formula & space group & functional & result \\
\hline
Fe4CrV5 & P4/mmm, No. 123 & r2SCAN & slope of ln(magnetic moment) vs. ln(volume) 2.58; incompressibility K 110 GPa \\
NaPbRhF6 & P42nm & HSE06 & calculated bandgap energy 4.02 eV \\